{"compound": "trigonal Al3 Ni2", "space_group": "P-3m1, no. 164", "system": "Cl bound to the Ni vacancy, Cl coordinated by 4 Al", "method": "r2SCAN", "Cl Bader charge [e]": -1.17, "chlorine atomic volume V from Bader partitioning [Å³]": 21.1}
{"compound": "aqueous cleavage of the Si-O bond of Si(C(CH3)3)(CH3)2-OSiH3 (a cluster model of a silylated oxide or low-k film) by HF", "system": "reactants plus 3 explicit H2O, etchant conc. 1 M, direct non-adduct route", "method": "ωB97M-V/SMD//B3LYP-D4", "remark": "this method missed its lab check", "free energy of activation ΔG_act (25 °C, max. rise from reactants or any prior minimum) [kJ/mol]": 118.4, "base-10 logarithm of the per-bond Eyring rate in s⁻¹ at 25 °C and an etchant concentration of 1 mol L⁻¹": -7.9, "log10 k_Eyring (second order, per bond, k in L mol⁻¹ s⁻¹, dilute limit, 25 °C)": -7.9}
{"compound": "F-43m InP host with boron incorporated at 1.56% of the indium lattice positions (3.1×10²⁰ cm⁻³)", "system": "periodic dopant array, charge state q = 0, cell fixed to the undoped r2SCAN+rVV10 lattice, no SOC", "method": "r2SCAN", "remark": "not checked against measurements", "number of free carriers per dopant atom in the host bands": 0.00}
{"compound": "InAlP2 in the P-4m2 structure with 12.5% Si occupancy of the Al sublattice (1.4×10²¹ cm⁻³)", "system": "non-SOC calculation, ordered alloy host at its undoped r2SCAN lattice constants, periodic neutral impurity array", "method": "LAK on r²SCAN geometries", "remark": "not checked against measurements", "doping-induced valence band edge shift (aligned at the host cores) [eV]": -0.053, "unfolded spectral weight of the valence band maximum [%]": 99, "silicon character of the valence band edge [%]": 0.7, "spin splitting at the top of the valence band (E_minority − E_majority) [eV]": 0.001, "ΔEC on doping (host-core aligned) [eV]": -0.091, "conduction-band-edge spectral weight after doping [%]": 96}